Benchmark for YbCuAl (P-62m)

Band gap
- calculated, r2SCAN meta-GGA: 0.00 eV
- measured: 0 eV (a metal, no gap)